Calculated properties

[a dielectric-dependent hybrid+SOC] β-Al0.25Ga1.75O3/β-AlIn0.25Ga0.75O3 heterojunction, (−201) orientation, at the in-plane lattice constant of β-Al0.25Ga1.75O3 (remark: this method failed a lab check: barrier for holes): VBM of β-Al0.25Ga1.75O3 relative to β-AlIn0.25Ga0.75O3 = 0.0212 eV
[a dielectric-dependent hybrid+SOC] PbZr0.5Ti0.5O3/KTa0.5Sb0.5O3 heterojunction, (001) orientation, at the in-plane lattice constant of YLuO3: VBM of PbZr0.5Ti0.5O3 relative to KTa0.5Sb0.5O3 = 1.19 eV, calculated energy gap of PbZr0.5Ti0.5O3 = 3.16 eV, calculated energy gap of KTa0.5Sb0.5O3 = 4.40 eV
[a dielectric-dependent hybrid+SOC] PbTiO3/SrSnO3 heterojunction, (001) orientation, at the in-plane lattice constant of GdScO3: VBM of PbTiO3 relative to SrSnO3 = 1.84 eV, calculated energy gap of PbTiO3 = 2.42 eV, calculated energy gap of SrSnO3 = 4.50 eV
[a dielectric-dependent hybrid+SOC] La0.5Bi0.5ScO3/PbTiO3 heterojunction, (001) orientation, at the in-plane lattice constant of GdScO3: VBM of La0.5Bi0.5ScO3 relative to PbTiO3 = -0.208 eV, calculated energy gap of La0.5Bi0.5ScO3 = 3.79 eV, calculated energy gap of PbTiO3 = 2.42 eV
[HSE06+SOC] Ge/ZnS0.25Se0.75 on GaAs(110): VBM of Ge relative to ZnS0.25Se0.75 = 1.63 eV, calculated energy gap of Ge = 0.711 eV, calculated energy gap of ZnS0.25Se0.75 = 2.37 eV
[a dielectric-dependent hybrid+SOC] β-In0.25Ga1.75O3/β-Al1.25Ga0.75O3 on β-Al0.25Ga1.75O3(010) (remark: this method failed a lab check: barrier for holes): VBM of β-In0.25Ga1.75O3 relative to β-Al1.25Ga0.75O3 = 0.0272 eV
[a dielectric-dependent hybrid+SOC] β-Al1.5Ga0.5O3/β-Al1.25Ga0.75O3 on β-Al1.25Ga0.75O3(001) (remark: this method failed a lab check: barrier for holes): VBM of β-Al1.5Ga0.5O3 relative to β-Al1.25Ga0.75O3 = -0.0870 eV
[a dielectric-dependent hybrid+SOC] BiScO3/K0.5Na0.5SbO3 heterojunction, (001) orientation, at the in-plane lattice constant of KTaO3: VBM of BiScO3 relative to K0.5Na0.5SbO3 = 1.06 eV, calculated energy gap of BiScO3 = 3.52 eV, calculated energy gap of K0.5Na0.5SbO3 = 1.95 eV
[a dielectric-dependent hybrid+SOC] NaTa0.25Sb0.75O3/PbTiO3 heterojunction, (001) orientation, at the in-plane lattice constant of SrTiO3: VBM of NaTa0.25Sb0.75O3 relative to PbTiO3 = -1.88 eV, calculated energy gap of NaTa0.25Sb0.75O3 = 4.32 eV, calculated energy gap of PbTiO3 = 2.41 eV
[a dielectric-dependent hybrid+SOC] β-Al0.5In0.25Ga1.25O3/β-Al1.5Ga0.5O3 heterojunction, (010) orientation, at the in-plane lattice constant of β-Al0.25Ga1.75O3 (remark: this method failed a lab check: barrier for holes): VBM of β-Al0.5In0.25Ga1.25O3 relative to β-Al1.5Ga0.5O3 = 0.242 eV
[a dielectric-dependent hybrid+SOC] β-Ga2O3/β-Al1.5Ga0.5O3 heterojunction, (010) orientation, at the in-plane lattice constant of β-Al1.25Ga0.75O3 (remark: this method failed a lab check: barrier for holes): VBM of β-Ga2O3 relative to β-Al1.5Ga0.5O3 = 0.160 eV
[a dielectric-dependent hybrid+SOC] β-In0.25Ga1.75O3/β-AlGaO3 heterojunction, (010) orientation, at the in-plane lattice constant of β-Ga2O3 (remark: this method failed a lab check: barrier for holes): VBM of β-In0.25Ga1.75O3 relative to β-AlGaO3 = -0.0173 eV